Computed values

rigid-ion Morse (force field) run on Li2BaGeO4 (I-42m, #121) finished: volume = 13.0 Å³ per atom
BLYP run on TiMn2P2 (I4/mmm, #139) finished: volume = 13.3 Å³ per atom
GAM run on Mo4IrRhCu2 (P4/mmm), -3% biaxial strain in the (001) plane finished: volume = 14.0 Å³ per atom
PBEsol run on In2AsPO6 (R3m, #160) finished: volume = 15.4 Å³ per atom